Q: What does DFT (r2SCAN) give for EuCuP [P63/mmc]?
A: The cell volume per atom is 19.4 Å3/atom.

Task: estimate the DFT (r2SCAN) result for Mg3Pt5O8 [P-4m2].
Answer: cell volume per atom 11.7 Å3/atom

Task: estimate the DFT-PBE result for H3PO2 [P2_12_12].
Answer: cell volume per atom 12.4 Å3/atom

Q: What does DFT-PBE give for RbY2H7 [P-3m1]?
A: The cell volume per atom is 11.6 Å3/atom.